SrMg4Pd [Pmma] | r2SCAN meta-GGA | V/N: 25 Å3/atom
Ni15Al4Sb [No. 123] | r2SCAN meta-GGA | V/N: 11 Å3/atom
Ni6Zn2Al [No. 189] | r2SCAN meta-GGA | V/N: 11 Å3/atom
HfTiCu [No. 123] | r2SCAN meta-GGA | V/N: 17 Å3/atom